Computed values

## missing oxygen atom in amorphous In-Ga-Zn oxide with In, Ga and Zn in the atomic ratio 5:1:6, 162-atom sample no. 6, Fermi level at the conduction band minimum, against ½O2
HSE06 results
remark: a learned potential made the glass; not checked against measurements
formation energy at the most stable site (charge +2): 2.14 eV
formation energy at the most stable site (charge 0): 2.45 eV

## an O vacancy in amorphous Ga-Zn oxide (Ga:Zn = 1:2), 156-atom sample no. 2, Fermi level at the conduction band minimum, against ½O2
DD-PBE0 results
remark: a learned potential made the glass; not checked against measurements; corrected for the glass's own relaxation
formation energy at the most stable site (charge 0): 3.10 eV

## a-Ga₂O₃ containing one V_O, 180-atom sample no. 8, Fermi level at the conduction band minimum, against ½O2
HSE06 results
remark: a learned potential made the glass; not checked against measurements
formation energy at the most stable site (charge +2): 4.23 eV
formation energy at the most stable site (charge 0): 2.84 eV

## oxygen vacancy in amorphous mixed In–Zn oxide, metal ratio In:Zn = 1:5, 150-atom sample no. 1, Fermi level at the conduction band minimum, against ½O2
HSE06 (relaxed in HSE06) results
remark: a learned potential made the glass; not checked against measurements; corrected for the glass's own relaxation
formation energy at the most stable site (charge +2): 1.86 eV

## interstitial H in amorphous In-Zn oxide (In:Zn = 1:2), mean over samples, Fermi level at the conduction band minimum, against ½H2
r2SCAN results
remark: a learned potential made the glass; not checked against measurements
formation energy at the most stable site (charge +1): -1.45 eV
formation energy at the most stable site (charge -1, counting only the hydride at -1): 1.04 eV

## interstitial H in amorphous In-Ga-Zn oxide (In:Ga:Zn = 1:3:2), 168-atom sample no. 4, Fermi level at the conduction band minimum, against ½H2
HISS results
remark: a learned potential made the glass; not checked against measurements
formation energy at the most stable site (charge +1): -0.42 eV
formation energy at the most stable site (charge -1, counting only the hydride at -1): 0.01 eV
formation energy at the most stable site (charge -1, as a hydroxyl beside two trapped electrons): -0.49 eV

## H interstitial in 4:2:3 (In:Ga:Zn) amorphous In-Ga-Zn oxide, mean over samples, Fermi level at the conduction band minimum, against ½H2
DD-PBE0 results
remark: a learned potential made the glass; not checked against measurements
formation energy at the most stable site (charge +1): -0.98 eV
formation energy at the most stable site (charge -1, counting only the hydride at -1): 0.21 eV

## interstitial H in amorphous In-Ga-Zn oxide (In:Ga:Zn = 1:2:1), 171-atom sample no. 2, Fermi level at the conduction band minimum, against ½H2
HISS results
remark: a learned potential made the glass; not checked against measurements
formation energy at the most stable site (charge +1): -0.56 eV
formation energy at the most stable site (charge -1, counting only the hydride at -1): 0.19 eV

## H interstitial in 10:1:1 (In:Ga:Zn) amorphous In-Ga-Zn oxide, 177-atom sample no. 7, Fermi level at the conduction band minimum, against ½H2
HSE06 (relaxed in HSE06) results
remark: a learned potential made the glass; not checked against measurements; includes a lasting rearrangement of the glass
formation energy at the most stable site (charge -1, as a hydroxyl beside two trapped electrons): -0.22 eV

## an O vacancy in amorphous In2O3, 180-atom sample no. 4, Fermi level at the conduction band minimum, against ½O2
HSE06 results
remark: a learned potential made the glass; not checked against measurements
formation energy at the most stable site (charge +2): 1.05 eV

## H_i defect in amorphous In-Ga oxide, cation ratio In:Ga = 1:5, 180-atom sample no. 1, Fermi level at the conduction band minimum, against ½H2
HISS results
remark: a learned potential made the glass; not checked against measurements; includes a lasting rearrangement of the glass
formation energy at the most stable site (charge -1, as a hydroxyl beside two trapped electrons): 0.28 eV

## H_i defect in amorphous Ga-Zn oxide, cation ratio Ga:Zn = 1:1, 162-atom sample no. 2, Fermi level at the conduction band minimum, against ½H2
HISS results
remark: a learned potential made the glass; not checked against measurements
formation energy at the most stable site (charge -1, counting only the hydride at -1): -0.65 eV